Computed values

According to r²SCAN+rVV10, the (20-25) surface of Mg2Ni3Si (space group R-3m) (no spin) has a work function Φ of 4.00 eV. According to HSE06 with spin-orbit coupling where it matters, at 300 K, In<sub>2</sub>SiS<sub>4</sub> (space group #12) has a m*<sub>DOS</sub>,h (HSE06) of 1.18 m_0. At the DFT (r2SCAN) level, the LaAsTe(210) surface (space group #62) shows a surface energy per unit area of 0.68 J/m2. At the DFT (r2SCAN) level, the intermetallic Mg<sub>6</sub>Ni(100) surface (space group #2) (NSP calculation) shows a surface energy per unit area of 0.78 J/m2. At the DFT (r2SCAN) level, intermetallic Nd<sub>2</sub>CuIn<sub>3</sub> (space group #156) shows a bulk elastic modulus of 65 GPa. According to DFT (r2SCAN), Hf4BN3 (space group C2/m) has a V/N of 12.2 Å³ per atom. At the hybrid DFT (HSE06) level, Ba4SrHf5O15 (space group R-3m) shows a calculated energy gap including spin-orbit interaction of 5.13 eV. According to DFT (r2SCAN), intermetallic Hf<sub>2</sub>Rh<sub>3</sub>In<sub>2</sub> (space group #224) has a bulk elastic modulus of 163 GPa. At the r²SCAN+rVV10 level, Ca6Pb5 (space group Immm) shows a shear elastic modulus of 18 GPa and a tensile modulus of 45 GPa. According to the study of doping limits (r²SCAN+rVV10, against HSE06's band edges), K2P3 (space group Fmmm) has a p-type pinning level E<sub>pin</sub> − E<sub>VBM</sub> of -0.61 eV. According to DFT (r2SCAN), Tb2PdO4 (space group Cmce) has a formation enthalpy of -2.94 eV/atom. According to hybrid DFT (HSE06), ScSbS3 (space group R-3m) has a calculated VBM–CBM gap of 1.65 eV.